Computed values

formula	space group	theory	N(E) within ~0.4 eV of E_F [states/eV per atom]
hexagonal TaNb5N6 (tantalum niobium nitride)	P-62m	r²SCAN+D3(BJ)	0.187